Simulation summary

formula & space group & system & method & remark & principal ²⁷Al hyperfine coupling of smallest magnitude [MHz] & intermediate-magnitude principal component of A(²⁷Al) [MHz] & aluminum-27 A-tensor principal value with the largest magnitude [MHz] \\
\hline
wurtzite AlN & P63mc & complex formed by Ga replacing Al and S replacing N, charge 0, spin 1/2, about Cs symmetry, nucleus: Al with 4 N at 1.86 to 1.91 Å, 3.31 Å from the atom with the most spin & HSE06 hybrid DFT & the isotropic part lacks core polarization & 35.5 & 35.7 & 40.6 \\